First-principles data

Formula	Symmetry	System	Functional	Remark	Result
β-silicon nitride	-	Si-site Mg paired with Si-site Ge, charge -1, spin 1/2, about Cs symmetry, nucleus: Si with 4 N at 1.72 to 1.74 Å, 3.41 Å from the atom with the most spin, mean of 2 alike	PBEsol on HSE06 geometries	the isotropic part lacks core polarization	²⁹Si Fermi contact term 3.83 MHz; A_dip(²⁹Si) (A∥ = A_iso + 2A_dip) -0.37 MHz
subsurface O interstitial at the Rh(211) stepped surface	-	O areal density 1.4 nm⁻², energetically preferred site in the top 2.15 Å of the solid	rev-vdW-DF2	-	lowest of the three O normal-mode frequencies in a rigid host 301 cm-1; middle of the three vibrational frequencies of O (host atoms fixed) 341 cm-1; wavenumber ν̃ of the highest of three localised oxygen vibrations in a static lattice 610 cm-1
h-boron nitride	P6₃/mmc	H interstitial paired with N-site C, at the measured lattice, charge -1, spin 1/2, about C3v symmetry, nucleus: B with 3 N at 1.45 Å, 3.32 Å from the atom with the most spin, mean of 3 alike	DD-PBE0 on HSE06 geometries	this charge is never the stable one	¹¹B isotropic HFCC 2.17 MHz; b(¹¹B) (A∥ = a + 2b) 1.48 MHz; boron-11 quadrupole coupling constant (QCC) 3.65 MHz; site spin magnetisation (Voronoi-cell integration) 0.021 electrons
(111) face of bare aluminum	-	ordered monolayer of the thiol C12H23F3S (R-SH → RS* + ½ H2, R = 12,12,12-trifluorododecyl), areal density 4.84 nm⁻², 1-molecule supercell	rev-vdW-DF2	not checked against measurements; a thicker slab binds a little more weakly	energy change per molecule on reaction of the gas with the uncoated surface (negative if energy is released) -2.08 eV; SAM formation energy per area vs the unfunctionalized surface and gas-phase precursor (favorable when negative) -10.1 eV/nm²
OH-terminated amorphous HfO₂ (6.7 OH nm⁻²)	-	surface Hf atom (bonded to 6 O, and to O of the adsorbate; 3.1 Å below the adsorbate-free surface's top heavy atom) beside intact adsorbed SOCl2, areal coverage of 0.84 per square nanometer	r²SCAN+rVV10	one small patch, and a learned potential made the glass; at best metastable, as a reacted form is lower	minimum Hf–O bond length 2.00 Å; maximum Hf–O bond length 2.34 Å; Hf–O bond length to the adsorbate 2.62 Å
Pca2₁ ZrO₂ with 3.12% Be on cation sites, compensated by vacancies on 1.56% of O sites	-	(001) epitaxial film, biaxial strain of +2%, alloy modelled by one Zr₃₁BeO₆₃ SQS, spatially uniform switching by oxygen transit through the metal planes, via Pbcm	LDA	not checked against measurements	polarization switching barrier 126.9 meV per formula unit; E_reversed − E_initial (dopants fixed in place) 13.3 meV per formula unit; switched charge density along c divided by two (Ps) 71.8 μC/cm2
non-crystalline In–Ga–Zn oxide with [In]:[Ga]:[Zn] = 3:1:1	-	In atom (bonded to 5 O at 2.05 to 2.47 Å), sample 7, generated by quenching, no defect introduced	HSE06 on r²SCAN geometries	such values missed their lab check, which had only other elements; a learned potential made the glass	¹¹⁵In quadrupolar coupling constant C_Q -349 MHz
amorphous oxide of Ga and Zn in the atomic ratio 5:1	-	O atom (bonded to 1 Ga and 2 Zn at 1.86 to 1.93 Å), sample 4, generated by quenching, no defect introduced	r2SCAN	such values missed their lab check; a learned potential made the glass	¹⁷O QCC (C_Q) 5.32 MHz; electric-field-gradient (EFG) asymmetry η 0.56
amorphous SiO2 with 1.4 free OH per nm²	-	one impact of a neutral 25 eV Cl atom, incident along the normal, on a line that passes 0.34 Å from O 0.6 Å below the top and 1.46 Å from Si 1.2 Å below the top, slab at 0 K	r²SCAN molecular dynamics	the slab is thin for this impact; one trajectory, not a mean; a learned potential made the glass	max. Cl depth relative to the highest host atom (positive below, negative above) 1.70 Å
2H-stacked MoTe₂ (P63/mmc) in which arsenic substitutes for 1% of the tellurium atoms (impurity density 2.6×10²⁰ cm⁻³)	-	non-SOC calculation, bulk layered phase, ordered array of charge-neutral dopants, undoped lattice constants from r2SCAN+rVV10	TASK on r²SCAN+rVV10 geometries	not checked against measurements	shift of the valence band maximum on doping, referenced to the host atomic cores 0.066 eV; Bloch spectral weight of the VB edge 84 %; As-projected weight of the valence-band edge 3.7 %; VBM exchange splitting ΔEex (minority − majority) 0.015 eV; conduction-band shift ΔEc relative to the undoped crystal, aligned at the host cores 0.014 eV; unfolded weight at the conduction band edge Ec 99 %
the reaction CH3CH(CH3)O* → CH3CHCH3* + O* on N/Ti-terminated TiN(100)	-	-	RPBE//rev-vdW-DF2	not checked against measurements	reaction energy with each species adsorbed separately 0.31 eV
sapphire (aluminum oxide)	-	Al-site Ga paired with O-site F, charge 0, spin 1/2, about C1 symmetry, nucleus: O with 3 Al at 1.85 to 1.98 Å and 1 Ga at 2.02 Å, 2.02 Å from the atom with the most spin	PBEsol on HSE06 geometries	this charge is never the stable one	isotropic part of the ¹⁷O hyperfine tensor -18.3 MHz; ¹⁷O dipolar hyperfine coupling T (A∥ = a_iso + 2T) -2.68 MHz; CQ(¹⁷O) 2.14 MHz; site spin magnetisation (Voronoi-cell integration) 0.016 electrons
gaseous Fe(iPr-amd)	-	name: (N,N'-diisopropylacetamidinato)iron	G0W0@ωB97X-D3(BJ)//ωB97X-D3(BJ)	not checked against measurements; a ground state's spin is unsure	electron binding energy of occupied level 7, numbered downward from the highest with degenerate levels taken together 10.7 eV; electron binding energy of occupied level 8, numbered downward from the highest with degenerate levels taken together 11.1 eV; electron binding energy of occupied level 9, numbered downward from the highest with degenerate levels taken together 11.3 eV; electron binding energy of occupied level 10, numbered downward from the highest with degenerate levels taken together 11.7 eV; electron binding energy of occupied level 11, numbered downward from the highest with degenerate levels taken together 12.1 eV; electron binding energy of occupied level 12, numbered downward from the highest with degenerate levels taken together 12.5 eV
amorphous In-Ga oxide (In:Ga = 1:5)	-	O atom (bonded to 2 In and 1 Ga; 3.35 Å from the defect) at an O vacancy holding one H (charge -1; as H on metal; the missing O was bonded to 1 In and 2 Ga; nearest metals Ga at 1.3 Å, Ga at 1.8 Å, In at 2.4 Å, Ga at 3.1 Å and Ga at 3.6 Å)	r2SCAN	such values missed their lab check; a learned potential made the glass; the structure isn't a minimum in HSE06; it may ionize in a larger cell; metals trap two of the electrons, and in HSE06 such forms are almost never as stable as charge +1	¹⁷O QCC (C_Q) 4.25 MHz; electric-field-gradient (EFG) asymmetry η 0.47
COH* → OH* + C* on Al/Ru-terminated RuAl(110)	-	-	optB88-vdW//rev-vdW-DF2	not checked against measurements	reaction energy with each species adsorbed separately -0.53 eV
gas-phase oxidative addition of H₂S to PtCl₂(CO) to form PtH(SH)Cl₂(CO)	-	-	r²SCAN-D4//ωB97X-D3(BJ)	the same calculation in ωB97M-V missed its lab check on transition metals' reaction enthalpies; a species has a lower, rearranged form	H(products) − H(reactants) at 298 K -37.8 kJ/mol
Pca2₁ HfO₂ with 3.12% Be on cation sites, compensated by vacancies on 1.56% of O sites	-	(001) film, εxx = εyy = -2%, single SQS cell (Hf₃₁BeO₆₃), lowest unconstrained switching pathway found, 32 f.u. switched	LDA	not checked against measurements; the path passes a structure below both polar states	polarization switching barrier 37.8 meV per formula unit
clean anatase-TiO₂(101) slab	-	N atom (bonded to 2 N, and to Ti of the surface) of intact adsorbed benzotriazole, areal coverage of 0.86 per square nanometer	r²SCAN ΔSCF on r²SCAN+rVV10 geometries	not checked against measurements	core-level N 1s binding-energy shift (relative to N bonded to 2 N in gaseous benzotriazole) 0.04 eV; initial-state part of the N 1s shift (relative to N bonded to 2 N in gaseous benzotriazole) 1.41 eV; final-state (screening) part of the N 1s shift (relative to N bonded to 2 N in gaseous benzotriazole) -1.37 eV
a bilayer of ZrSSe (Se-Zr-S from the bottom) on SnS2 with its upper layer shifted 7/12 of the cell's long diagonal from AbC CaB stacking	-	sites lettered from the bottom, anions in capitals, strained to a common lattice, AbC AbC is at 1/3	r²SCAN+rVV10	not checked against measurements	ΔE relative to AbC AbC stacking 19.54 meV per unit cell; distance from the top atomic plane of the lower layer to the bottom atomic plane of the upper layer 3.192 Å; electrostatic potential of the top vacuum region relative to the bottom one 76.5 mV
reaction HCOOH* → CHOH* + O* on Ru(0001) precovered with 0.6 p-cymene per nm²	-	1.59 nm² cell, cymene: p-cymene	harmonic transition-state theory on r²SCAN+rVV10//rev-vdW-DF2	the same calculation in rev-vdW-DF2 missed its lab check on clean surfaces' barriers	decadic logarithm of the forward rate coefficient in s⁻¹ at 200 °C 7.3; decadic logarithm of the forward rate coefficient in s⁻¹ at 300 °C 8.2; decadic logarithm of the forward rate coefficient in s⁻¹ at 400 °C 8.8
As2Se3	C2/m	Gd on As's site, on the 4i site with 6 Se neighbours at a mean 2.68 Å	r²SCAN+rVV10	this charge state isn't settled	Bader charge of the Gd atom in charge state -2 1.77 e
Al3Sc	Pm-3m	L12 structure, under a constant hydrostatic tension of 2 GPa, in tension along [100], other stresses relaxed, stress and strain counted from the hydrostatic state	r2SCAN	past the first instability in r2SCAN	min. phonon freq. (12.5% tensile strain, small-supercell q-points, excl. Γ acoustic modes, imaginary if < 0) -0.59 THz; min. phonon freq. (15% tensile strain, small-supercell q-points, excl. Γ acoustic modes, imaginary if < 0) -2.58 THz; min. phonon freq. (22.5% tensile strain, small-supercell q-points, excl. Γ acoustic modes, imaginary if < 0) -4.76 THz
magnesia (MgO)	Fm3̄m	struck Mg lattice atom, primary knock-on atom with 6 bonds to O, initial kinetic energy 74 eV, directed along [-1 0.09 0.76], 37° from head-on with a bonded neighbor, aimed 0.5 Å wide of the Mg atom 2.9 Å ahead, one 184-atom simulation at 0 K	RPBE on r²SCAN geometries	not checked against measurements	max. PE over trajectory frames (perfect lattice taken as zero) 44.80 eV
clean (0001) surface of rhenium	-	adsorbed product of the step SiMe3(NMe2) → SiMe3* + NMe2*, areal coverage of 0.95 per square nanometer	r²SCAN on r²SCAN+rVV10 geometries	the product may have lower forms	work function after adsorption 3.75 eV